Calculated properties

HLE16 gives a (100) film of BaMgAsF (about 11 Å thick (on the ordered crystal's own axes)) an electron affinity of 2.4 eV.